DFT results

Within HSE06, In on Si's site with added H near the interface of pseudomorphic Si0.75Ge0.25 on Si(001) (distance from interface 1 into the Si0.75Ge0.25: 3.4 Å) (remark: one site in one model; the passivant doesn't stay bonded at the defect) is found to have a net spin moment (charge state -2) of 0.00 μB.
[WO3(C6H4O2)(H2O)]²⁻(aq) + C6H6O2(aq) ⇌ [WO2(C6H4O2)2]²⁻(aq) + 2 H2O (ligand, in any protonation state: catecholate) was studied in r²SCAN-D4/SMD//B3LYP-D4 with 12 explicit outer waters (remark: not checked against measurements, and ωB97M-V/SMD's mean absolute error on binding constants is 2.5 log units), where its log10 of the equilibrium constant at 25 °C equals 4.6.
An O atom (bonded to 1 In and 3 Zn; 3.36 Å from the defect) at an O vacancy holding two H (charge 0; as two H on metals; the missing O was bonded to 2 In and 2 Zn; nearest metals Zn at 2.1 Å, Zn at 2.1 Å, In at 2.2 Å, In at 2.8 Å and Zn at 3.2 Å) in amorphous indium-zinc oxide (1:5 In:Zn) was studied in r2SCAN (remark: such values missed their lab check; a learned potential made the glass), where its quadrupole coupling C_Q of ¹⁷O equals 2.28 MHz and its field-gradient asymmetry η equals 0.66.
A complex of N incorporated on the O sublattice and H in an interstitial position in theta-Al2O3 (ground-state configuration in each charge state) was studied in r2SCAN (remark: the pair may not be bound; not checked against measurements), where its relaxation volume (charge +2, Fermi level at the valence band top) equals 6.7 Å³, its relaxation volume (charge +2, Fermi level at the conduction band bottom) equals 21.1 Å³, its slope of the formation energy with tensile biaxial strain in the (001) plane (charge +2, Fermi level at the valence band top) equals -294 meV/% and its slope of the formation energy with tensile strain under uniaxial stress along [100] (charge +2, Fermi level at the valence band top) equals -152 meV/%.